Calculated properties

- GaInS3 (0001) (P-3m1): HSE06, with the vacuum from r²SCAN+rVV10 HSE06 E_vac − E_VBM at the most stable surface 5.68 eV, electron affinity (EA) from the HSE06 hybrid functional 3.99 eV